Calculations on IrB [P-6m2] with DFT-HSE06 yield an average DOS within approximately ±0.2 eV of the Fermi level of 0.288 states/eV per atom and a Fermi velocity averaged over the Fermi surface of 5.217 10⁵ m/s.
With WC, we obtain for orthorhombic WZrO₄ [Imm2, orthorhombic] an average DOS within approximately ±0.2 eV of the Fermi level of 0.637 states/eV per atom.